Computed values

r²SCAN predicts that RhSc3S6 [R-3] has a highest Gamma-point phonon wavenumber of the calculated cell of 366.6 cm^-1. PBEsol+U predicts that spinel zinc gallate (ε_[111] = -1%, uniaxial) has a calculated minimum direct band gap of 2.903 eV. r²SCAN gives Zn2Pt5Cu [I4/mmm] (on the lattice of Mg2Pt5Cu) (remark: doubtful) an electronic density of states near the Fermi level (within about 0.2 eV) of 0.574 states/eV per atom. B3LYP gives Mg4HgZnTe6 [P3m1] a calculated minimum direct band gap of 1.673 eV, a Hill shear modulus of 15.34 GPa, an E_VRH of 40.16 GPa, a second-order elastic constant C11 of 56.64 GPa, a second-order elastic constant C12 of 26.77 GPa and a second-order elastic constant C13 of 20.85 GPa.